TaCu₃ [#194]; LDA; density of states within about 0.2 eV of the Fermi energy: 0.812 states/eV per atom
Cd₄Hf₃SnO₁₂ [#2], under uniaxial strain of +3% in the [001] direction; HSE; computed band gap: 3.7 eV
SrCdYTaO₆ [#216]; PBEsol+SOC; directional harmonic mean hole mass ⟨1/mh*⟩⁻¹: 0.600 m₀
Pt₂PdFe₃ [#156]; r²SCAN; stiffness matrix element C13: 139.2 GPa; stiffness matrix element C33: 318.7 GPa; stiffness matrix element C44: 37.76 GPa; highest spin moment of any atom: 3.255 Bohr magnetons; Poisson's ratio (Voigt–Reuss–Hill average): 0.391; isotropic aggregate VP: 4.489 km s⁻¹
Mg₂Pb₃Se₃S₂ [#44], under uniaxial strain of +0.75% in the [100] direction; HSE; maximum distance from Pb to its first-shell neighbors: 3.211 angstrom; average strain perpendicular to the loading direction: -0.208 %
Ni₂Pd₄Cu₃In₃ [#156]; GGA-PBEsol; volume per atom: 14 A^3/atom
Pb₆S₂SeTe₃ [#12]; GGA-PBEsol; softest optical mode frequency at q = 0 (negative if unstable): 35.61 1/cm; photon energy at which the absorption coefficient reaches 10 μm⁻¹: 1.230 eV; power reflection coefficient at 589 nm: 67.15 %; refractive index at 589 nm: 6.161; absorption index k at 589 nm: 4.872; refractive index at 193 nm: 1.311
Mg2SnHg2S5 [R3m]; MACE-MPA-0 (machine-learned potential); volume per atom: 21 A^3/atom